First-principles data

* antipolar Pbca ZrO2 (100) slab in vacuum (6 cation layers), indexed on a 10.1 × 5.3 × 5.1 Å cell, with 1 × (O replaced by NH) on each face per 27 Å² cell: one-shot HSE06 on r2SCAN+rVV10 orbitals and geometries (remark: not checked against measurements; sensitive to the arrangement of H; the k-mesh can miss a band edge) ionisation energy (mean of both faces) 6.28 eV, electron affinity (mean of both faces) 2.40 eV, calculated band gap (counting any surface states) 3.88 eV
* isolated slab with 8 metal-atom layers built from bulk ferroelectric Pca21 HfO2 in the (011) orientation, polar axis c, with 1 HF taken up on each face per 37 Å² cell: r2SCAN+rVV10 (remark: the same calculation in HSE06 missed its lab check; it may have no barrier to the lower form; sensitive to the arrangement of H; only metastable; the k-mesh can miss a band edge) ionisation energy (from the bulk band edge, polarization's positive face) 6.99 eV, ionisation energy (from the bulk band edge, polarization's negative face) 9.26 eV
* isolated slab with 6 metal-atom layers built from bulk ferroelectric Pca21 Hf0.5Zr0.5O2 in the (010) orientation, polar axis c, Hf and Zr in alternate planes, with 1 H2O taken up on each face per 27 Å² cell: one-shot HSE06 on r2SCAN+rVV10 orbitals and geometries (remark: not checked against measurements; sensitive to the arrangement of H; the k-mesh can miss a band edge) ionisation energy (mean of both faces) 7.59 eV, electron affinity (mean of both faces) 1.85 eV, calculated band gap (counting any surface states) 5.74 eV
* unsupported 6-cation-layer HfO2 (101) slab cleaved from the tetragonal P42/nmc phase, indexed on a 3.6 × 3.6 × 5.2 Å cell, bare, doped with 2 La for Hf and 1 O vacancy per 45 Å² cell, dopants in the middle layers: one-shot HSE06 on r2SCAN+rVV10 orbitals and geometries (remark: not checked against measurements; includes the doped film's leaving its phase; the k-mesh can miss a band edge) ionisation energy (face with the higher vacuum level) 7.65 eV, ionisation energy (face with the lower vacuum level) 7.17 eV, electron affinity (face with the higher vacuum level) 2.19 eV, electron affinity (face with the lower vacuum level) 1.71 eV, calculated band gap (counting any surface states) 5.46 eV